Simulation summary

LDA run on ordered Sn0.6Ge0.2Si0.2 in R3m (remark: doubtful: it includes the strain energy of another functional's geometry) finished: formation enthalpy = 0.1 eV/atom
PBE run on zirconium germanate (ZrGeO4) in P-4m2 (remark: doubtful: it includes the strain energy of another functional's geometry) finished: formation enthalpy = -2.3 eV/atom
SevenNet-0 (machine-learned potential) run on CuIn5Ni4 in P4/m finished: formation enthalpy = -0.1 eV/atom
PBEsol run on Hg2Cd2SeTe3 in Pmmm finished: formation enthalpy = -0.2 eV/atom
r2SCAN run on BaSSe in Cc finished: formation enthalpy = -1.6 eV/atom
r2SCAN run on Mg2Sb2Sr in P-3m1 finished: formation enthalpy = -0.9 eV/atom
PBE+D3(BJ) run on F2IK in R-3m finished: formation enthalpy = -1.9 eV/atom
PET-OMat-S (machine-learned potential) run on AlAs3GaIn in Cm finished: formation enthalpy = -0.3 eV/atom
PBEsol run on CO4Si in C2 finished: formation enthalpy = -2.0 eV/atom
SevenNet-0 (machine-learned potential) run on BiO6Sn2Ta in I4/m finished: formation enthalpy = -1.6 eV/atom
PBE run on HfO6SnZn2 in R3 (remark: doubtful: it includes the strain energy of another functional's geometry) finished: formation enthalpy = -2.0 eV/atom
PET-MAD-S 1.6 (machine-learned potential) run on Mo3S8V in Imm2 (remark: doubtful: it includes the strain energy of another functional's geometry) finished: formation enthalpy = -1.0 eV/atom
r2SCAN run on In5Sb2As3 in C2 finished: formation enthalpy = -0.3 eV/atom
vdW-DF-cx run on FeNi in Pm-3m finished: formation enthalpy = 0.1 eV/atom
PBE run on IrNi2PdSi4 in Pm finished: formation enthalpy = -0.5 eV/atom
revPBE+D3(BJ) run on CdPbSeTe in P3m1 finished: formation enthalpy = -0.2 eV/atom